First-principles data

We ran one-shot HSE06 on r2SCAN+rVV10 orbitals and geometries on a free-standing (100) film of 6 cation layers cut from polar orthorhombic (Pca21) ZrO2 (polar axis c, 1×2 cell, bare, doped with 1 Ge for Zr per 51 Å² cell, dopants in the middle layers) (remark: not checked against measurements; includes the doped film's leaving its phase) and found that its solution energy (rutile GeO2 consumed, monoclinic ZrO2 formed) is -0.070 eV per Ge.